First-principles data

[MACE-MPA-0 (machine-learned potential)] NiSeS (R3̄m), isolated sheet, 1-layer-thick film (remark: doubtful: it includes the strain energy of another functional's geometry): formation energy = -0.21 eV/atom
[rev-vdW-DF2] Pt₆ZnMg₃Si₂ (R3m) (remark: doubtful: it includes the strain energy of another functional's geometry): formation energy = -0.65 eV/atom
[r²SCAN] Sn₂BaCs₂S₄ (C2/m): formation energy = -1.28 eV/atom
[SCAN] ZrGe3O8 (P2) (remark: doubtful: it includes the strain energy of another functional's geometry): formation energy = -2.27 eV/atom
[mBEEF] BaPbF6 (R-3) (remark: doubtful: it includes the strain energy of another functional's geometry): formation energy = -2.93 eV/atom
[r²SCAN] SrNiSi2 (R-3m): formation energy = -0.58 eV/atom
[r²SCAN] Cu₃Se₂Cl₂ (I2₁3): formation energy = -0.28 eV/atom
[r2SCAN+D3(BJ)] Li2HOCl (P4mm): formation energy = -1.86 eV/atom
[r2SCAN+D3(BJ)] Sn₂TeSe₆ (C2/m): formation energy = -0.29 eV/atom
[HSE] MgBe2N2 (P-3m1): formation energy = -1.13 eV/atom
[GGA-PBEsol] Cs2TaBr4I2 (I4/mmm): formation energy = -1.37 eV/atom
[BEEF-vdW] MoTiS₄ (Cm), isolated sheet, 1-layer-thick film: formation energy = -0.97 eV/atom